Ga2B4As3Sb3 (P3m1), neutral As vacancy (next to 1 B), 36-atom cell, from the pure elements | PBEsol+D3(BJ) (remark: doubtful: it includes the strain energy of another functional's geometry) | defect formation enthalpy ΔH<sub>f</sub>: 2.57 eV
Al<sub>6</sub>BAs<sub>7</sub> (R3m), neutral B vacancy (V<sub>B</sub>), supercell size: 56 atoms, reference: pure elements | PBEsol (remark: doubtful: the cell isn't fully relaxed) | defect formation enthalpy ΔH<sub>f</sub>: 0.19 eV
TiNbMo<sub>2</sub>Al<sub>12</sub> (I4/mmm), neutral N interstitial (N<sub>i</sub>), supercell size: 32 atoms, reference: pure elements | PBEsol | defect formation enthalpy ΔH<sub>f</sub>: -0.01 eV
CoSn<sub>8</sub> (P31m), neutral Sn vacancy (V<sub>Sn</sub>) (next to 1 Co and 8 Sn), 27-atom simulation cell, Co-rich chemical potentials | r²SCAN | defect formation enthalpy ΔH<sub>f</sub>: 0.17 eV
Pt<sub>3</sub>GaO<sub>8</sub> (R-3m), neutral Ga self-interstitial (Ga<sub>i</sub>), supercell size: 24 atoms, reference: pure elements | r²SCAN+D3(BJ) | defect formation enthalpy ΔH<sub>f</sub>: -2.91 eV
SrAg<sub>2</sub>GaGe (I4mm), neutral Ge self-interstitial (Ge<sub>i</sub>), supercell size: 25 atoms, reference: pure elements | PET-MAD-S 1.6 (machine-learned potential) | defect formation enthalpy ΔH<sub>f</sub>: 2.19 eV
In<sub>6</sub>AlP<sub>2</sub>As<sub>5</sub> (Cm), neutral In vacancy (V<sub>In</sub>) (site 3 of 6), supercell size: 42 atoms, reference: pure elements | rev-vdW-DF2 (remark: doubtful: it includes the strain energy of another functional's geometry) | defect formation enthalpy ΔH<sub>f</sub>: 2.81 eV
NbW3Se7Te (P3m1), neutral Se vacancy (site 3 of 7), 48-atom cell, from the pure elements | HSE06 (remark: doubtful: it includes the strain energy of another functional's geometry) | defect formation enthalpy ΔH<sub>f</sub>: 3.62 eV
V2CS2 (P-3m1), neutral S-on-C antisite, 35-atom cell, from the pure elements | LDA (remark: doubtful: it includes the strain energy of another functional's geometry) | defect formation enthalpy ΔH<sub>f</sub>: 0.00 eV
CdZn3S3Se (Pmm2), neutral Zn vacancy (site 3 of 3), 32-atom cell, from the pure elements | r²SCAN | defect formation enthalpy ΔH<sub>f</sub>: 4.46 eV
Ba6PtS5 (C2/m), neutral Ba vacancy (site 2 of 2), 36-atom cell, from the pure elements | r²SCAN+rVV10 (remark: doubtful: it includes the strain energy of another functional's geometry) | defect formation enthalpy ΔH<sub>f</sub>: 8.00 eV
CaNb3O8 (Cm), neutral Nb vacancy (site 2 of 3), 36-atom cell, from the pure elements | PBEsol | defect formation enthalpy ΔH<sub>f</sub>: 8.19 eV